- InAl2B2N5 (Imm2), +3% uniaxial strain along [001]: DFT (PBEsol) atomic volume 9.3 Å³/atom
- Ba2ScSbO6 (Fm-3m), +0.75% biaxial strain in the (001) plane: N12 atomic volume 13.7 Å³/atom